Simulation summary

formula & space group & system & method & remark & result & expt. \\
\hline
InAlN2 & P3m1 & - & SevenNet-0 (machine-learned potential) & without LO-TO splitting & top zone-centre optical mode 666 cm⁻¹ & - \\
Al$_{2}$NiCo & Cmcm, #63 & ε$_{biax}$ = -1% in the (001) plane & DFT (PBE) & - & calculated electronic band gap 0.00 eV & - \\
SnSe & - & sheet, +1.5% biaxial strain in its plane & DFT (PBE) & - & conduction band minimum below the vacuum level 3.59 eV & - \\
AlInSc$_{4}$N$_{6}$ & C2/m, #12 & +1% uniaxial deformation along [001] & PET-OMat-S (machine-learned potential) & - & E$_{strain}$ 1.132 meV per atom; σ (uniaxial, tension positive) 3.212 GPa & - \\
tin monoxide & Pmn2$_{1}$, #31 & -1% uniaxial deformation along [001] & PBE0@PBE & - & calculated electronic band gap 2.66 eV & unstrained SnO (P4/nmm): band gap = 0.7 eV \\
WHfTe$_{2}$Se$_{2}$ & - & free-standing 2D crystal & DFT (PBE) & - & mean density of states in a window of roughly ±0.2 eV centred on E$_{F}$ 0.586 states/eV per atom & - \\
NiVSb & F$\bar{4}$3m, #216 & - & DFT (PBE) & - & calculated electronic band gap 0.00 eV & - \\
magnesium germanium nitride & P3m1, #156 & - & PBE+D3(BJ) & - & V/N 12.3 A^3/atom & - \\